Calculated properties

- MgZnO2 (I-42d): HSE highest phonon frequency at q = 0 for the cell used in the calculation 551.8 1/cm
- Ba2Sb (I4/mmm): SevenNet-l3i5 (machine-learned potential) highest phonon frequency at q = 0 for the cell used in the calculation 98.87 1/cm
- Cs3Tl2InO6 (C2/m): r2SCAN+D4 highest phonon frequency at q = 0 for the cell used in the calculation 443.5 1/cm, energy of mixing ΔE_mix (reference states: CsTlO2 and CsInO2, both in space group R-3m) 0.286 meV per atom
- BiSbS2F2 (Pmn21): PET-MAD-S 1.6+D3(BJ) (machine-learned potential) highest phonon frequency at q = 0 for the cell used in the calculation 343.5 1/cm
- Cs4Zn4As3P (Imm2): HSE highest phonon frequency at q = 0 for the cell used in the calculation 299.2 1/cm, energy of mixing ΔE_mix (reference states: CsZnP and CsZnAs, both in space group P63/mmc) 2.602 meV per atom
- LuScHfC2 (Imm2): PET-MAD-S 1.6 (machine-learned potential) highest phonon frequency at q = 0 for the cell used in the calculation 587.5 1/cm, energy of mixing ΔE_mix (reference states: Sc2HfC2 and Lu2HfC2, both in space group Immm) 6.971 meV per atom
- Sn2Ta2O7 (C2/m): r²SCAN highest phonon frequency at q = 0 for the cell used in the calculation 839.3 1/cm
- CdZnAl3InO8 (Cm): Hartree-Fock highest phonon frequency at q = 0 for the cell used in the calculation 851.0 1/cm, energy of mixing ΔE_mix (reference states: CdZnIn4O8 and CdZnAl4O8, both in space group R3m) 63.10 meV per atom
- Ba3GeO (Pm-3m): r²SCAN highest phonon frequency at q = 0 for the cell used in the calculation 318.4 1/cm
- Cd3Ag (Cmmm): MACE-MPA-0 (machine-learned potential) highest phonon frequency at q = 0 for the cell used in the calculation 140.7 1/cm
- Sr2CaMgO4 (I-4m2): GGA-PBEsol highest phonon frequency at q = 0 for the cell used in the calculation 417.8 1/cm
- mercurous tungstate (C2/c): GGA-PBEsol highest phonon frequency at q = 0 for the cell used in the calculation 886.6 1/cm
- Rb4K4Se3S (Pm): HSE highest phonon frequency at q = 0 for the cell used in the calculation 176.6 1/cm, energy of mixing ΔE_mix (reference states: RbKS and RbKSe, both in space group Pnma) 1.889 meV per atom
- La2AlNiO6 (C2/m): r²SCAN highest phonon frequency at q = 0 for the cell used in the calculation 726.4 1/cm, maximum spin magnetic moment on a single atom 0.902 μB
- ScBiO4 (P2/c): r²SCAN highest phonon frequency at q = 0 for the cell used in the calculation 673.5 1/cm
- BaCa2I6 (P-31m): GGA-PBEsol highest phonon frequency at q = 0 for the cell used in the calculation 189.0 1/cm
- germanium(II) oxide (P4/nmm): rVV10 highest phonon frequency at q = 0 for the cell used in the calculation 513.5 1/cm
- RbCdIrIBr3Cl2 (P1): HSE highest phonon frequency at q = 0 for the cell used in the calculation 314.1 1/cm, energy of mixing ΔE_mix (reference states: RbCdIrBr4Cl2 and RbCdIrI4Cl2, both in space group C2) -2.327 meV per atom
- LiAg5In2Al4Se12 (I-4): GGA-PBEsol highest phonon frequency at q = 0 for the cell used in the calculation 372.9 1/cm, energy of mixing ΔE_mix (reference states: Ag3InAl2Se6 and Li3InAl2Se6, both in space group I-4) -1.626 meV per atom, harmonic mean of the directional hole effective masses 0.368 m0
- Mg6Se5O (P31m): r²SCAN highest phonon frequency at q = 0 for the cell used in the calculation 472.7 1/cm, energy of mixing ΔE_mix (reference states: MgSe and MgO, both in space group P63mc) 63.07 meV per atom
- CsRbKIrBr6 (F-43m): HSE highest phonon frequency at q = 0 for the cell used in the calculation 222.0 1/cm
- Fe3GaSi2 (P6/mmm), +1.6% biaxial strain in the (0001) plane: PET-OMat-S (machine-learned potential) highest phonon frequency at q = 0 for the cell used in the calculation 437.2 1/cm, strain energy per atom 8.988 meV per atom, mean biaxial stress (tension positive) 6.199 GPa
- Mg2Hg2SeS3 (Pm): r²SCAN highest phonon frequency at q = 0 for the cell used in the calculation 347.1 1/cm, energy of mixing ΔE_mix (reference states: MgHgSe2 and MgHgS2, both in space group Pmn21) 14.73 meV per atom
- RbLi2Bi (Pmmn), on the lattice of CsLi2Bi: GGA-PBEsol (remark: doubtful: differences from other cells or methods may come from unequal k-meshes, smearings or other settings) highest phonon frequency at q = 0 for the cell used in the calculation 371.1 1/cm